With B2GP-PLYP-D3(BJ)//ωB97X-D3(BJ), we obtain for the polar dissociation of an isolated AlCl₃(PH₃) molecule to AlCl₂(PH₃)⁺ and Cl⁻ by electron impact (remark: not checked against measurements) a 0 K thermochemical limit for the reaction of 7.88 eV. With B2GP-PLYP-D3(BJ)//ωB97X-D3(BJ), we obtain for the gas-phase electron-impact dissociative ionization e + CClBrI₂ → CClI₂⁺ + Br + 2e (remark: this method's mean absolute error is over its lab check's limit) a 0 K thermochemical limit for the reaction of 9.73 eV. Calculations on the gas-phase dissociative ionization e⁻ + ZnEt2(SMe2) → ZnEt2 + Me2S⁺ + 2 e⁻ with r2SCAN-D4//ωB97X-D3(BJ) (remark: not checked against measurements) yield a 0 K thermochemical limit for the reaction of 8.70 eV. With B2GP-PLYP-D3(BJ)//ωB97X-D3(BJ), we obtain for the gas-phase dissociative electron attachment e⁻ + AlCl3(NMe3) → AlCl2(NMe3) + Cl⁻ (remark: not checked against measurements) a 0 K thermochemical limit for the reaction of 1.87 eV. Calculations on the gas-phase dissociative ionization e⁻ + GeBrI2 → GeI2 + Br⁺ + 2 e⁻ with r2SCAN-D4//ωB97X-D3(BJ) (remark: not checked against measurements) yield a 0 K thermochemical limit for the reaction of 13.68 eV. With PBE0-D3(BJ)//ωB97X-D3(BJ), we obtain for the gas-phase ion-pair formation e⁻ + AlMe2(SMe) → AlMe2⁺ + SMe⁻ + e⁻ (remark: not checked against measurements) a 0 K thermochemical limit for the reaction of 8.31 eV. With PBE0-D3(BJ)//ωB97X-D3(BJ), we obtain for the gas-phase dissociative ionization e⁻ + MoMeCl4 → MoCl4⁺ + CH3 + 2 e⁻ (remark: not checked against measurements) a 0 K thermochemical limit for the reaction of 9.76 eV. With r2SCAN-D4//ωB97X-D3(BJ), we obtain for the dissociation of an isolated AlHCl₂ molecule into AlCl₂ and H⁻ upon capture of a free electron (remark: not checked against measurements) a 0 K thermochemical limit for the reaction of 2.70 eV. Calculations on the Al(NCO) + Cl⁺ + 2e⁻ channel in the electron ionization of gas-phase AlCl(NCO) with PBE0-D3(BJ)//ωB97X-D3(BJ) (remark: not checked against measurements) yield a 0 K thermochemical limit for the reaction of 16.14 eV. Calculations on the gas-phase ion-pair formation e⁻ + InMe(dmp) → InMe⁻ + dmp⁺ (rearranged) + e⁻ (dmp: 3-dimethylaminopropyl) with ωB97M-V//ωB97X-D3(BJ) (remark: not checked against measurements) yield a 0 K thermochemical limit for the reaction of 6.38 eV. With ωB97M-V//ωB97X-D3(BJ), we obtain for the gas-phase dissociative electron attachment e⁻ + YMe3 → YMe2⁻ + CH3 (remark: not checked against measurements) a 0 K thermochemical limit for the reaction of 1.98 eV. Calculations on the polar dissociation of an isolated SiF₃(NCO) molecule to SiF₂(NCO)⁺ and F⁻ by electron impact with ωB97M-V//ωB97X-D3(BJ) (remark: not checked against measurements) yield a 0 K thermochemical limit for the reaction of 11.83 eV.